Simulation summary

formula; space group; case; theory; remark; result
OH-terminated amorphous SiO2 (4.1 OH nm⁻²); -; "reaction O-H* + MoO2Cl2 → O-MoO2Cl* + HCl at a full inhibitor layer of benzotriazole (bound by benzotriazole + OH* → C6H4N3* + H2O; 2.1 per nm²), at a gas pressure of 10 Pa, in a 1.45 nm² simulation cell"; transition-state theory on rev-vdW-DF2//r2SCAN+rVV10; "not checked against measurements; one patch of a glass that a learned potential made; the slab has a lower form; with estimated vibrations"; "log₁₀ of the net reaction rate per surface site (s⁻¹) at 250 °C, side reactions ignored -3.5; log₁₀ of the net reaction rate per surface site (s⁻¹) at 400 °C, side reactions ignored -2.8; log₁₀ of the net reaction rate per surface site (s⁻¹) at 550 °C, side reactions ignored -2.3"
rhombohedral indium gallium zinc oxide; R3m; Ag_{Zn}, atoms exchanged with reservoirs of the pure elements; rev-vdW-DF2 with HSE06 band edges; not checked against measurements; "formation energy with the Fermi level at midgap 3.92 eV; equilibrium charge state for a mid-gap Fermi level 1 e"